Ca2H2(CN2) (space group #164) was studied in r2SCAN with spin–orbit coupling, where its magnitude of the valence-band spin splitting equals 0.00 meV, its valence-band spin-splitting coefficient α equals 0.00 eV Å, its spin-splitting energy ΔE (CB) equals 0.00 meV and its spin-splitting strength α in the conduction band equals 0.00 eV Å.
Within r2SCAN with spin–orbit coupling, K2NiRh2Se6 (space group C2/m) is found to have a magnitude of the valence-band spin splitting of 0.00 meV, a valence-band spin-splitting coefficient α of 0.00 eV Å, a spin-splitting energy ΔE (CB) of 0.00 meV and a spin-splitting strength α in the conduction band of 0.00 eV Å.